Simulation summary

PET-OMAD-S (machine-learned potential) run on Zr2TeSe [Pmc21], 1 + 1 superlattice finished: shear modulus (Hill average) = 45.49 GPa, Young's modulus (Hill average) = 118.0 GPa, highest zone-centre vibration of the computed cell = 231.6 cm⁻¹, Poisson's ratio (Hill average) = 0.297, longitudinal speed of sound in a polycrystal = 4.641 km/s, transverse speed of sound in a polycrystal = 2.493 km/s
TASK run on ZnCdS2 [P4/nmm], 2 + 2 superlattice finished: calculated band gap = 1.0 eV
r²SCAN-L run on YHf₂N₃ [#164] finished: density of states within about 0.4 eV of the Fermi level = 0.255 states/eV per atom
HSE06 run on VMoB3 [Amm2], 1 + 1 superlattice finished: volume = 9 Å³ per atom
SCAN run on Cr2Co [Fd-3m] (remark: doubtful: it includes the strain energy of another functional's geometry) finished: formation energy = 0.6 eV per atom
WC run on CrB-type VB [Cmcm] finished: density of states within about 0.4 eV of the Fermi level = 0.326 states/eV per atom
r²SCANh run on Cu2AlGaS4 [P2221], 2 + 2 superlattice finished: calculated band gap = 2.4 eV
r2SCAN run on Ti₆AlSn [#164], SL with (m, n) = (2, 2) finished: formation energy = -0.3 eV per atom
r2SCAN run on TaRhCuPt3 [R3m] finished: formation energy = -0.3 eV per atom
HSE06 run on BaSrMg2Si2 [P4mm] finished: density of states within about 0.4 eV of the Fermi level = 0.069 states/eV per atom
r²SCAN+SOC run on Hf₂ZrN [#65] finished: density of states within about 0.4 eV of the Fermi level = 0.492 states/eV per atom
PET-OMAD-S (machine-learned potential) run on V₄PdIn [#65] finished: volume = 14 Å³ per atom
r2SCAN run on Lu₆InPbC₂ [#123], SL with (m, n) = (2, 2) finished: formation energy = -0.7 eV per atom
AM05 run on Y4PdAuPb2 [Pm], 1 + 1 superlattice (remark: doubtful: it includes the strain energy of another functional's geometry) finished: formation energy = -0.7 eV per atom
r²SCAN+rVV10 run on Ni₃GeTe₂, sheet, parallel-stacked bilayer, Te on top of Ge finished: density of states within about 0.2 eV of the Fermi level = 0.530 states/eV per atom, binding energy of the two layers = 0.459 J/m²
HSE06 run on sodium tantalum oxide [#161] (remark: doubtful) finished: hole mass (harmonic mean over directions) = 4.393 m_e